Q: What does TM give for the As$_{Au}$ defect in B11 AuTi (1 in 16) (remark: doubtful: it includes the strain energy of another functional's geometry)?
A: The substitution energy is -0.11 eV.

Task: estimate the GGA-PBEsol result for the O$_{C}$ defect in TaHfCN (P3m1, no. 156) (1 in 9).
Answer: substitution energy -2.61 eV

Task: estimate the r²SCAN+D3(BJ) result for Sb substituting for Te in Ga2S2Te (I41md) (1 in 8).
Answer: substitution energy 1.28 eV

Task: estimate the LDA result for the Ag$_{Y}$ defect in ScY$_3$O$_6$ (R$\bar{3}$, no. 148) (1 in 12) (remark: doubtful: it includes the strain energy of another functional's geometry).
Answer: substitution energy 10.75 eV

Q: What does r²SCAN give for the Gd$_{La}$ defect (site 1 of 2) in alpha-W$_2$La$_2$O$_9$ (1 in 4) (remark: doubtful: it includes the strain energy of another functional's geometry)?
A: The substitution energy is 0.85 eV.

Q: What does GGA-PBEsol give for the Ga$_{Al}$ defect (site 1 of 2) in ZrHf$_2$Al$_4$C$_6$ (R$\bar{3}$m, no. 166) (1 in 16)?
A: The substitution energy is 1.03 eV.

Q: What does vdW-DF2 give for the Ag$_{Co}$ defect (14-fold site) in Al$_5$Ni$_2$Co$_2$Ru (Cm, no. 8) (1 in 6) (remark: doubtful: it includes the strain energy of another functional's geometry)?
A: The substitution energy is 1.59 eV.

Q: What does GGA-PBEsol give for the Au$_{Sn}$ defect in SnPbS$_2$ (P$\bar{1}$, no. 2) (1 in 8) (remark: doubtful)?
A: The substitution energy is 1.32 eV.

Task: estimate the GGA-PBEsol result for In substituting for Au (6-fold site) in Ni3Au3Te8 (R-3m) (1 in 6).
Answer: substitution energy -0.15 eV

Task: estimate the SevenNet-0 (machine-learned potential) result for the Pd$_{Ir}$ defect (4-fold site) in Ir$_5$MnMg$_2$B$_2$ (P4/mbm, no. 127) (1 in 20) (remark: not the ground state).
Answer: substitution energy 0.02 eV

Task: estimate the LDA result for Ga substituting for Cu in Pt7Cu (Fm-3m) (1 in 4) (remark: doubtful: it includes the strain energy of another functional's geometry).
Answer: substitution energy -1.44 eV

Q: What does GGA-PBEsol give for K substituting for Cs in CsCl2 (I4/mmm) (1 in 10)?
A: The substitution energy is 0.20 eV.

Q: What does PET-OMat-S (machine-learned potential) give for the Cd$_{Al}$ defect (site 2 of 2) in Al$_2$In$_3$As$_2$Sb$_3$ (Cm, no. 8) (1 in 6)?
A: The substitution energy is 0.15 eV.

Q: What does SOGGA give for the Zr$_{Yb}$ defect in TlPdYb (P31m, no. 157) (1 in 9)?
A: The substitution energy is 0.89 eV.

Q: What does HSE give for the Zr$_{Ta}$ defect in Nb$_2$Ta$_2$HfC$_5$ (R$\bar{3}$m, no. 166) (1 in 8)?
A: The substitution energy is -0.71 eV.

Q: What does r²SCAN+rVV10 give for In substituting for Pt in L11 PtCu (R-3m) (1 in 16)?
A: The substitution energy is 0.01 eV.

Q: What does MACE-MPA-0 (machine-learned potential) give for the Hf$_{Y}$ defect in Ni$_9$Y$_2$Mg (C2/m, no. 12) (1 in 6)?
A: The substitution energy is -0.24 eV.

Q: What does GGA-PBEsol give for the Sc$_{Y}$ defect in perovskite TiYO$_3$ (Pnma, no. 62) (1 in 8)?
A: The substitution energy is 0.54 eV.

Task: estimate the SCAN result for the Rh$_{Pd}$ defect in pyrite-type PdN$_2$ (1 in 8) (remark: doubtful: it includes the strain energy of another functional's geometry).
Answer: substitution energy -0.74 eV

Task: estimate the GGA-PBEsol result for the Be$_{Mg}$ defect (4-fold site) in Mg$_3$BN$_3$ (P4/mmm, no. 123) (1 in 12).
Answer: substitution energy 0.81 eV

Q: What does r²SCAN give for the Mo$_{Ag}$ defect in wurtzite-stannite SnHgAg$_2$Se$_4$ (1 in 8) (remark: doubtful)?
A: The substitution energy is 1.52 eV.

Q: What does optB88-vdW give for Be substituting for N in AgNCO (P21/m) (1 in 12) (remark: doubtful: it includes the strain energy of another functional's geometry)?
A: The substitution energy is 1.83 eV.

Task: estimate the MACE-MPA-0 (machine-learned potential) result for the Br$_{O}$ defect (next to 2 Cu) in CuBa$_2$O$_3$ (Immm, no. 71) (1 in 15).
Answer: substitution energy 2.29 eV

Q: What does r²SCAN give for the As$_{Te}$ defect (site 4 of 8) in ZnHg$_7$Te$_8$ (Pm, no. 6) (1 in 16)?
A: The substitution energy is 0.94 eV.

Q: What does LDA give for the Sb$_{P}$ defect in PH$_4$I (P4/nmm, no. 129) (1 in 8) (remark: doubtful: it includes the strain energy of another functional's geometry)?
A: The substitution energy is 1.74 eV.

Q: What does GGA-PBEsol give for the Au$_{Pt}$ defect in PtLaMg (P4/nmm, no. 129) (1 in 8)?
A: The substitution energy is 0.69 eV.

Task: estimate the r²SCAN result for Hg substituting for Zn in CdZnSi2As4 (I-4) (1 in 8).
Answer: substitution energy 0.90 eV

Task: estimate the OFR2 result for the Cd$_{Rh}$ defect in Rh$_3$Cr (Pm$\bar{3}$m, no. 221) (1 in 24) (remark: doubtful: it includes the strain energy of another functional's geometry).
Answer: substitution energy 0.88 eV

Task: estimate the HSE result for In substituting for Al (site 3 of 6) in Al4As3Sb (Cm) (1 in 24) (remark: doubtful: it includes the strain energy of another functional's geometry).
Answer: substitution energy 0.35 eV

Task: estimate the GGA-PBEsol result for the Zr$_{Hf}$ defect in Al$_3$NiHf$_2$ (P6$_3$/mmc, no. 194) (1 in 12).
Answer: substitution energy -0.15 eV

Task: estimate the vdW-DF result for Mo substituting for Nb (site 3 of 4) in Ta3Nb5P8 (Amm2) (1 in 10) (remark: doubtful: it includes the strain energy of another functional's geometry).
Answer: substitution energy 0.82 eV

Task: estimate the PET-MAD-S 1.6 (machine-learned potential) result for the Li$_{Cu}$ defect (4-fold site) in Cu$_3$MgBa$_2$Sb$_4$ (C222, no. 21) (1 in 9).
Answer: substitution energy -1.34 eV